compound & system & method & remark & reaction energy from isolated reactants to isolated products [eV] \\
\hline
•Si≡C3 defect near the SiO2/4H-SiC(11-20) interface & 0.8 Å into the 4H-SiC from interface 2, total charge 0, reaction: Si• + H2 → Si-H + H & RPBE & one path at one site in one model; the same calculation in HSE06 missed its lab check & 1.16 \\
an N dangling bond (backed by three Ga) near the interface of Al2O3 on GaN(0001) & 1.1 Å into the GaN from interface 2, the N face, (000-1), of GaN against Al2O3, total charge 0, reaction: N• + H2 → N-H + H & HISS & one path at one site in one model; not checked against measurements & -0.34 \\
a Si dangling bond (backed by two Ge and one Si) near the interface of HfO2/SiO2 on Si0.75Ge0.25(001) strained to Si & 0.6 Å into the Si0.75Ge0.25 from interface 4, the lower (001) face of Si0.75Ge0.25 against SiO2, total charge 0, reaction: Si• + HCl → Si-Cl + H & r²SCAN & one path at one site in one model; not checked against measurements & 1.37 \\
Si dangling bond back-bonded to three N atoms near the interface of Si3N4 on the polar faces of Al0.25Ga0.75N & 1.0 Å into the amorphous Si3N4 from interface 2, the N face, (000-1), of Al0.25Ga0.75N against Si3N4, total charge 0, reaction: Si• + HCl → Si-Cl + H & RPBE & one path at one site in one model; not checked against measurements & 1.61 \\